First-principles data

According to r²SCAN, an O atom (bonded to 2 In and 1 Ga; 2.02 Å from the defect) at interstitial H (charge +1; as a hydroxyl; nearest metals Zn at 2.6 Å, Ga at 2.6 Å, Zn at 2.7 Å, In at 2.8 Å and In at 3.2 Å) in InGaZnO4 quenched into the amorphous state at 3 K ps⁻¹ (remark: such values missed their lab check; a learned potential made the glass; includes a lasting rearrangement of the glass) has a C_Q(¹⁷O) of 4.44 MHz and an electric-field-gradient (EFG) asymmetry η of 0.70.